Simulation summary

3C-silicon carbide, Zr_C / r²SCAN (remark: the spin is unsure) / local magnetic moment on the Zr atom in charge state +1, within its PAW sphere 0.39 μ_B